Rh$_5$MnSc$_2$B$_2$ [No. 127] by PBE -> density 8.42 g/cm³, signed distance to the hull of all other phases (positive above) -19 meV per atom, atomization energy per atom 6.08 eV per atom, density of states at the Fermi level 0.41 per eV per atom
CeOF (cerium oxyfluoride) [No. 129] by r2SCAN -> density 6.25 g/cm³, signed distance to the hull of all other phases (positive above) 28 meV per atom, atomization energy per atom 6.61 eV per atom